Computed values

* formation of [Ir(C<sub>2</sub>H<sub>4</sub>NO<sub>2</sub>)(H<sub>2</sub>O)<sub>4</sub>]²⁺ and 2 H<sub>2</sub>O from [Ir(H<sub>2</sub>O)<sub>6</sub>]³⁺ and C<sub>2</sub>H<sub>4</sub>NO<sub>2</sub>⁻ in aqueous solution, ligand, in any protonation state: glycinate: PBE0-D3(BJ)/SMD//B3LYP-D4 with 12 explicit outer waters (remark: the same calculation in ωB97M-V/SMD missed its lab check; the method's mean absolute error on like measurements is 3.3 log units) log10 of the binding constant at 25 °C 20.0
* Ge(110):H, one H on each top Ge atom, after substituting Cl for 2.2 H per nm², cell area 1.36 nm²: r2SCAN+rVV10 (remark: this method missed its lab check on level shifts) shift of the vacuum level from the unmodified surface (against the potential deep in the slab) 0.67 eV
* polar orthorhombic hafnia (space group #29), Co dopant on a Hf site (CoHf): r2SCAN with HSE06 band edges (remark: less sure for a partly filled d or f shell; the host's gap may be too narrow; this method missed its lab check) transition level above valence band (+2/+1) 0.75 eV, transition level below conduction band (+2/+1) 5.33 eV, transition level above valence band (+1/0) 1.05 eV, transition level below conduction band (+1/0) 5.03 eV, transition level above valence band (0/-1) 1.40 eV, transition level below conduction band (0/-1) 4.68 eV
* interstitial H in amorphous In-Sn-Zn oxide (In:Sn:Zn = 1:1:1), 150-atom sample no. 4: HISS + transition-state theory with r2SCAN prefactors (remark: a learned potential made the glass; the activation energy is too high, to judge by measurements on In-Ga-Zn oxides) activation energy of the defect's diffusivity (charge +1, 100 to 400 °C) 1.37 eV, log10 of the diffusivity's Arrhenius prefactor in cm²/s (charge +1, 100 to 400 °C) -1.2
* one Re atom on free-standing monolayer h-BN with a Stone-Wales defect, where it lands from above: r2SCAN+rVV10 (remark: this method missed its lab check) height above the sheet's mid-plane 1.44 Å
* Se_S adjacent to V_S in the same S plane, free-standing 2H-WS<sub>2</sub> single layer: r2SCAN+rVV10 + spin-orbit coupling (remark: such values missed their lab check) transition level above valence band (0/-1) 1.56 eV, transition level below conduction band (0/-1) 0.15 eV, transition level relative to the vacuum level (0/-1) -4.16 eV
* θ-TaN (space group P-6m2), Zr migration by the vacancy mechanism, path: the lowest for long-range travel, on Ta's site, paired with a vacancy of Ta: r2SCAN (remark: a rival form or path lies close; not checked against measurements) migration volume (positive if pressure raises the barrier) 3.1 Å³, slope of the migration barrier with tensile biaxial strain in the (001) plane -207 meV/%, slope of the migration barrier with tensile strain under uniaxial stress along [100] (minimum over orientations) -137 meV/%, slope of the migration barrier with tensile strain under uniaxial stress along [100] (maximum over orientations) 40 meV/%
* ordered Ga<sub>0.125</sub>Al<sub>0.875</sub>N (space group #8), K dopant on a Ga site (KGa), ordered alloy: DD-RSH-CAM transition level above valence band (+2/+1) 1.17 eV, transition level below conduction band (+2/+1) 4.82 eV, transition level above valence band (+1/0) 1.86 eV, transition level below conduction band (+1/0) 4.13 eV, transition level above valence band (0/-1) 2.36 eV, transition level below conduction band (0/-1) 3.63 eV
* wurtzite CdS (P6₃mc) in which I replaces 6.25% of the S atoms, a dopant density of 1.2×10²¹ cm⁻³, non-SOC calculation, ordered array of charge-neutral dopants, undoped r2SCAN+rVV10 cell parameters: TASK on r2SCAN geometries (remark: the same calculation in HSE06 missed its lab check) Fermi level above the valence band edge 3.824 eV, rise of the absorption edge 1.148 eV, optical effective mass of the electrons 0.532 m_e, unscreened plasma energy 1.80 eV
* amorphous Ga-Zn oxide (Ga:Zn = 1:5), O atom (bonded to 1 Ga and 3 Zn; 3.43 Å from the defect) at interstitial H (charge -1; as a hydroxyl; nearest metals Zn at 2.2 Å, Zn at 2.4 Å, Zn at 2.4 Å, Zn at 2.4 Å and Zn at 2.8 Å): LAK on r2SCAN geometries (remark: such values missed their lab check; a learned potential made the glass; it may ionize in a larger cell; metals trap two of the electrons, and in HSE06 such forms are almost never as stable as charge +1; includes a lasting rearrangement of the glass) quadrupole coupling C_Q of ¹⁷O -2.60 MHz
* tetragonal rutile tin dioxide, Co dopant on a Sn site (CoSn), total spin moment of 2 μB in the +1 charge state and 1 μB in the 0 charge state: DD-r2SCAN (remark: the spin is unsure; such barriers missed their lab check, and real ones can be far lower) classical capture barrier from the configuration-coordinate curves (hole capture at charge 0) 0.00 eV, Marcus capture barrier (hole capture at charge 0) 0.00 eV
* 4H-silicon carbide, Ti–Si complex (TiSi–SiC), 4H polytype, charge -1, spin 1/2, on the quasi-cubic site of C and the quasi-cubic site of Si, about Cs symmetry, nucleus: Ti with 4 C at 1.98 to 2.36 Å and 3 Si at 2.35 to 2.64 Å, part of the defect and with the most spin: DD-PBE0 on HSE06 geometries (remark: not checked against measurements) quadrupole coupling eQVzz/h of ⁴⁷Ti -11.2 MHz